Calculations on Zn₃SeS₂ [No. 9] with r2SCAN yield a density ρ of 4.56 g/cm³, an E_hull (compound itself excluded from the hull) of 6 meV/atom and a cohesive energy of 3.07 eV/atom.
With r2SCAN, we obtain for CaNiGe₃ [No. 107] a density ρ of 5.82 g/cm³, an E_hull (compound itself excluded from the hull) of 15 meV/atom, a cohesive energy of 4.11 eV/atom and an electronic DOS g(EF) of 0.31 per eV per atom.
With r2SCAN, we obtain for ZrFe₃Ge₂ [No. 194] a density ρ of 7.66 g/cm³, an E_hull (compound itself excluded from the hull) of 38 meV/atom, a cohesive energy of 4.88 eV/atom and an electronic DOS g(EF) of 0.58 per eV per atom.
Calculations on SrRuO4 [I41/a] with r2SCAN yield a density ρ of 4.80 g/cm³, an E_hull (compound itself excluded from the hull) of -2 meV/atom and a cohesive energy of 5.05 eV/atom.
With r2SCAN, we obtain for NiCd [No. 227] a density ρ of 9.33 g/cm³, an E_hull (compound itself excluded from the hull) of 15 meV/atom, a cohesive energy of 2.87 eV/atom and an electronic DOS g(EF) of 0.60 per eV per atom.
With r2SCAN, we obtain for PbZnF₆ [No. 148] a density ρ of 5.80 g/cm³, an E_hull (compound itself excluded from the hull) of -32 meV/atom and a cohesive energy of 3.49 eV/atom.
Calculations on chalcopyrite MgSiP₂ [No. 122] with r2SCAN yield a density ρ of 2.28 g/cm³, an E_hull (compound itself excluded from the hull) of -77 meV/atom and a cohesive energy of 3.81 eV/atom. Experiment gives MgSiP2 (I-42d) a density of 2.296 g/cm³ (chalcopyrite, X-ray).
Calculations on calcite-type ScBO3 [R-3c] with SCAN yield a density ρ of 3.46 g/cm³. Measurements on it find a density of 3.45 g/cm³ (calcite type).
With r2SCAN, we obtain for HfTi3C2 [P-3m1] a density ρ of 6.79 g/cm³, an E_hull (compound itself excluded from the hull) of 67 meV/atom, a cohesive energy of 6.63 eV/atom and an electronic DOS g(EF) of 0.65 per eV per atom.
With r2SCAN, we obtain for K₃NaFe₂O₈ [No. 164] a density ρ of 2.92 g/cm³, an E_hull (compound itself excluded from the hull) of -7 meV/atom and a cohesive energy of 4.09 eV/atom.
Calculations on Sc₄FeAl₃ [No. 123] with r2SCAN yield a density ρ of 3.53 g/cm³, an E_hull (compound itself excluded from the hull) of 33 meV/atom and an electronic DOS g(EF) of 0.46 per eV per atom.
With r2SCAN, we obtain for BaMgH4 [Cmcm] a density ρ of 3.40 g/cm³, an E_hull (compound itself excluded from the hull) of 5 meV/atom and a cohesive energy of 2.69 eV/atom.
With r2SCAN, we obtain for CsBaPO4 [P21/m] a density ρ of 4.25 g/cm³, an E_hull (compound itself excluded from the hull) of 27 meV/atom and a cohesive energy of 5.32 eV/atom.
With r²SCAN+rVV10, we obtain for ordered CdSe₀.₇₅S₀.₂₅ [No. 31] a density ρ of 5.42 g/cm³, an E_hull (compound itself excluded from the hull) of 2 meV/atom and a cohesive energy of 2.80 eV/atom.
Calculations on InGa₂AlO₆ [No. 15] with r2SCAN yield a density ρ of 5.69 g/cm³, an E_hull (compound itself excluded from the hull) of 38 meV/atom and a cohesive energy of 5.17 eV/atom.
With r2SCAN, we obtain for CsSc5Se8 [C2/m] a density ρ of 4.48 g/cm³, an E_hull (compound itself excluded from the hull) of -9 meV/atom and a cohesive energy of 4.90 eV/atom.
With r2SCAN, we obtain for tetragonal TiH₂ a density ρ of 3.89 g/cm³, an E_hull (compound itself excluded from the hull) of -64 meV/atom, a cohesive energy of 3.66 eV/atom and an electronic DOS g(EF) of 0.29 per eV per atom. Experiment gives TiH2 (I4/mmm) a density of 3.9 g/cm³ (tetragonal). Experiment gives TiH2 (phase not stated) a cohesive energy of 3.59 eV per atom.
With r2SCAN, we obtain for MnAl3 [I4/mmm] a density ρ of 3.94 g/cm³, an E_hull (compound itself excluded from the hull) of 2 meV/atom, a cohesive energy of 3.73 eV/atom and an electronic DOS g(EF) of 0.39 per eV per atom. In the lab, MnAl3 (phase not stated) shows a density of 3.896 g/cm³ (X-ray).
Calculations on Ho₃AlC₃ [No. 51] with r2SCAN yield a density ρ of 7.58 g/cm³, an E_hull (compound itself excluded from the hull) of -8 meV/atom and an electronic DOS g(EF) of 0.28 per eV per atom.
With r2SCAN, we obtain for Cs₂SiS₃ [No. 12] a density ρ of 3.20 g/cm³, an E_hull (compound itself excluded from the hull) of -45 meV/atom and a cohesive energy of 3.82 eV/atom.
With r2SCAN, we obtain for AuGa2 [Fm-3m] a density ρ of 9.85 g/cm³, an E_hull (compound itself excluded from the hull) of -79 meV/atom, a cohesive energy of 3.26 eV/atom and an electronic DOS g(EF) of 0.28 per eV per atom.
Calculations on Zr₅Se₈ [No. 8] with r²SCAN+rVV10 yield a density ρ of 5.88 g/cm³, an E_hull (compound itself excluded from the hull) of 78 meV/atom, a cohesive energy of 5.46 eV/atom and an electronic DOS g(EF) of 0.45 per eV per atom.
With r2SCAN, we obtain for Pt₃Si [No. 221] a density ρ of 17.44 g/cm³, an E_hull (compound itself excluded from the hull) of 293 meV/atom, a cohesive energy of 5.74 eV/atom and an electronic DOS g(EF) of 0.34 per eV per atom. Experimentally, Pt3Si (phase not stated) has a density of 17.549 g/cm³ (X-ray).
With r²SCAN+U, we obtain for NaMo₂(P₂O₇)₂ [No. 1] a density ρ of 3.39 g/cm³ and an E_hull (compound itself excluded from the hull) of -5 meV/atom.